When the (010) surface of SrTa2O6 (space group Pbcn) (against: SiC) is calculated with band alignment (HSE06, as a correction to r2SCAN) (remark: about 0.6 eV more on a face of like energy), the ΔE_c vs cubic SiC (HSE06) is 1.82 eV. When the (112) surface of GdAlO3 perovskite (space group Pnma) (against: SiC) is calculated with band alignment (HSE06, as a correction to r2SCAN) (remark: about 0.3 eV more on a face of like energy), the ΔE_c vs cubic SiC (HSE06) is 3.25 eV. When the (112) surface of YScO3 (space group Pnma) (against: SiC) is calculated with band alignment (HSE06, as a correction to r2SCAN), the ΔE_c vs cubic SiC (HSE06) is 3.28 eV, the HSE06 hole injection barrier from cubic SiC is 0.87 eV and the min(CBO, VBO) vs. cubic SiC (HSE06, most stable face) is 0.87 eV. When a (010) slab of triclinic Ba₂O₇V₂ (space group P-1) is calculated with band alignment (HSE06, as a correction to r2SCAN), the ΔE_c vs cubic SiC (HSE06) is 1.71 eV, the HSE06 hole injection barrier from cubic SiC is 1.31 eV and the min(CBO, VBO) vs. cubic SiC (HSE06, most stable face) is 1.31 eV. We ran band alignment (HSE06, as a correction to r2SCAN) on a (101) slab of aragonite-type BNdO₃ (against: SiC) (remark: 4f levels left out) and found that its ΔE_c vs cubic SiC (HSE06) is 4.00 eV, its HSE06 hole injection barrier from cubic SiC is 0.17 eV and its min(CBO, VBO) vs. cubic SiC (HSE06, most stable face) is 0.17 eV. We ran band alignment (HSE06, as a correction to r2SCAN) on a (10-10) slab of trigonal Al₂Ga₃HfLa₃O₁₄ (space group P321) (against: SiC) and found that its ΔE_c vs cubic SiC (HSE06) is 2.90 eV, its HSE06 hole injection barrier from cubic SiC is 0.86 eV and its lower of the electron and hole barrier heights from cubic SiC calculated with HSE06 is 0.86 eV. When the (010) surface of M-type GdTaO4 (space group C2/c) (against: SiC) is calculated with band alignment (HSE06, as a correction to r2SCAN), the ΔE_c vs cubic SiC (HSE06) is 1.58 eV, the HSE06 hole injection barrier from cubic SiC is 1.90 eV and the min(CBO, VBO) vs. cubic SiC (HSE06, most stable face) is 1.58 eV. When the (001) surface of Ca2GaTaO6 (space group P21/c) (against: SiC) is calculated with band alignment (HSE06, as a correction to r2SCAN) (remark: from the mean of two faces 2.0 eV apart; about 1.8 eV less on a face of like energy), the ΔE_c vs cubic SiC (HSE06) is 3.75 eV. When a (10-10) slab of langasite-type Ga₃O₁₄Si₂Sr₃Ta (against: SiC) is calculated with band alignment (HSE06, as a correction to r2SCAN), the ΔE_c vs cubic SiC (HSE06) is 2.11 eV, the HSE06 hole injection barrier from cubic SiC is 1.46 eV and the min(CBO, VBO) vs. cubic SiC (HSE06, most stable face) is 1.46 eV. We ran band alignment (HSE06, as a correction to r2SCAN) on a (100) slab of orthorhombic B₂Hf₂O₇ (space group Pnma) (against: SiC) and found that its ΔE_c vs cubic SiC (HSE06) is 2.77 eV, its HSE06 hole injection barrier from cubic SiC is 1.57 eV and its min(CBO, VBO) vs. cubic SiC (HSE06, most stable face) is 1.57 eV. When a (010) slab of triclinic B₂O₇Th₂ (space group P-1) (against: SiC) is calculated with band alignment (HSE06, as a correction to r2SCAN), the ΔE_c vs cubic SiC (HSE06) is 3.22 eV, the HSE06 hole injection barrier from cubic SiC is 0.90 eV and the min(CBO, VBO) vs. cubic SiC (HSE06, most stable face) is 0.90 eV. We ran band alignment (HSE06, as a correction to r2SCAN) on a (11-20) slab of rhombohedral AlO₃Sc (space group R3c) (against: SiC) and found that its ΔE_c vs cubic SiC (HSE06) is 2.96 eV, its HSE06 hole injection barrier from cubic SiC is 1.46 eV and its min(CBO, VBO) vs. cubic SiC (HSE06, most stable face) is 1.46 eV. We ran band alignment (HSE06, as a correction to r2SCAN) on a (010) slab of monoclinic NdO₁₂Sm₂Ta₃ (space group C2/c) (against: SiC) (remark: 4f levels left out) and found that its ΔE_c vs cubic SiC (HSE06) is 1.73 eV, its HSE06 hole injection barrier from cubic SiC is 1.71 eV and its min(CBO, VBO) vs. cubic SiC (HSE06, most stable face) is 1.71 eV. When a (111) slab of cubic I₂O₆Sr (space group Pa-3) (against: SiC) is calculated with band alignment (HSE06, as a correction to r2SCAN) (remark: about 2.1 eV more on a face of like energy), the ΔE_c vs cubic SiC (HSE06) is 2.31 eV.